DFT-r2SCAN predicts that CuAgIn2 (space group Amm2) has a CIELAB lightness of 90, a CIE 1976 a* coordinate of 0.00, a b* value of -1 and a C* (CIELAB color) of 1.
DFT-r2SCAN gives Mg₂Ti₂Rh₃ (space group R3̄m) a 11 component of the elastic stiffness tensor in Voigt notation of 205 GPa, a 12 component of the elastic stiffness tensor in Voigt notation of 89.5 GPa, a 13 component of the elastic stiffness tensor in Voigt notation of 75.8 GPa, a 33 component of the elastic stiffness tensor in Voigt notation of 150 GPa, a 44 component of the elastic stiffness tensor in Voigt notation of 47.0 GPa and a 14 component of the elastic stiffness tensor in Voigt notation of 16.2 GPa.
r2SCAN+rVV10 gives La₄PdTe₃ (space group Cmmm) an ε′(633 nm) of 3.7 and an imaginary relative permittivity (2nk) at 633 nm of 3.8.
DFT-r2SCAN predicts that DyNiAl4 (space group Cmcm) has an ε′(633 nm) of 0.80 and an imaginary relative permittivity (2nk) at 633 nm of 24.